DFT results

CoErGe in P-62m, double counting: fixed, bands: r2scan, kelvin: 600 / r2SCAN+DMFT at 600 K with a fixed double counting / resistivity change with the assumed scattering rate scaled by 0.1 60 %
IrMnO4 in Cmmm, u: 3.0, double counting: following, bands: r2scan, kelvin: 600 / r2SCAN+DMFT at 600 K with U = 3 eV / resistivity change with the assumed scattering rate scaled by 0.1 69 %
Ni6CuO12 in C2/m, double counting: following, bands: r2scan, kelvin: 600 / r2SCAN+DMFT at 600 K / resistivity change with the assumed scattering rate scaled by 0.1 42 % / paramagnetic-state electron thermal conductivity at 600 K from dynamical mean-field theory 3.3 W/m-K
Al10Fe21Ta9 in P4/m, double counting: fixed, bands: r2scan, kelvin: 600 / r2SCAN+DMFT at 600 K with a fixed double counting / resistivity change with the assumed scattering rate scaled by 0.1 1 % / S²σ (paramagnetic, DMFT, T = 600 K) 4.2 μW/(cm K²) / paramagnetic-state electron thermal conductivity at 600 K from dynamical mean-field theory 0.6 W/m-K